DFT results

- VPtSi in F-43m, on the lattice of VCoSi: GGA-PBEsol (remark: doubtful) net magnetic moment 0.2 μB per atom
- CrFePtNi in Pmm2, +0.75% biaxial strain in the (100) plane: GGA-PBEsol net magnetic moment 0.0 μB per atom
- SbVS4 in P3m1: DFT-LDA net magnetic moment 0.2 μB per atom
- Mn2SO4 in P2/c: revPBE net magnetic moment 1.4 μB per atom
- full-Heusler Co2ZrGa: GGA-PBEsol net magnetic moment 0.2 μB per atom
- Co3Fe2 in C2/m: LDA (VWN) net magnetic moment 1.8 μB per atom
- Sr2RuFeO6 in P4/mmm: r2SCAN meta-GGA net magnetic moment 0.7 μB per atom
- cementite (Fe3C) in Pnma, +2% uniaxial strain along [001]: DFT-LDA net magnetic moment 1.5 μB per atom [experiment: unstrained Fe3C (cementite, Pnma): saturation moment per atom 1.2 μB (291 K, average per Fe atom at 18 C)]
- Rb3MoI6 in Fm-3m, at 15 GPa: DFT-LDA (remark: doubtful: the run may have ended in a false, metastable or unconverged electronic or spin state) net magnetic moment 0.0 μB per atom
- FeB-type MnB: GGA-PBEsol net magnetic moment 0.9 μB per atom [experiment: saturation moment per atom 0.96 μB (0 K)]
- rutile-type VF2: WC net magnetic moment 1.0 μB per atom
- Na4MnCu3F12 in Im-3m: PBE+U net magnetic moment 0.1 μB per atom
- La2ScTiO6 in P4/mmm, at 4 GPa: GGA-PBE (remark: doubtful) net magnetic moment 0.0 μB per atom
- Sr5Co2V3O14 in P-3m1: PBE+U net magnetic moment 0.2 μB per atom
- farringtonite-type Co3P2O8 in P2_1/c: r2SCAN meta-GGA net magnetic moment 0.2 μB per atom
- Gd2AuSn4 in P-4m2: GGA-PBEsol net magnetic moment 2.0 μB per atom
- TiZr2Se6 in Immm: r2SCAN meta-GGA net magnetic moment 0.1 μB per atom
- MnCdSb2S2 in Pm: DFT-LDA net magnetic moment 0.3 μB per atom
- MnPS3 in C2/m: optB88-vdW net magnetic moment 0.0 μB per atom
- VSnSe4 in P-3m1: PBE+D3(BJ) net magnetic moment 0.2 μB per atom
- Cr2CoGa in Fm-3m, at 3 GPa: RPBE net magnetic moment 1.5 μB per atom
- NiClI, sheet, -1% biaxial strain in its plane: LDA+U net magnetic moment 0.7 μB per atom
- Fe6PtNi in P4/mmm: GGA-PBEsol net magnetic moment 2.1 μB per atom
- Fe3Co2Ni in P4/mmm, +1.8% shear strain between [100] and [001]: r2SCAN meta-GGA net magnetic moment 2.2 μB per atom
- Fe7Co in Im-3m: GGA-PBEsol net magnetic moment 2.3 μB per atom
- Fe2Co2N in P4/mmm: WC net magnetic moment 1.5 μB per atom
- EuZn2PAs in P3m1: r2SCAN meta-GGA net magnetic moment 1.4 μB per atom
- LaAgV2O6 in P4/mmm, at 8 GPa: LAK net magnetic moment 0.2 μB per atom
- FeCoNiPb in F-43m: GGA-PBE net magnetic moment 1.1 μB per atom
- BaY2Mn2O7 in I4/mmm: PBE+U net magnetic moment 0.7 μB per atom
- FePt3B4 in Cm: PW91 net magnetic moment 0.0 μB per atom
- TaVSe5 in I4mm: GGA-PBE net magnetic moment 0.1 μB per atom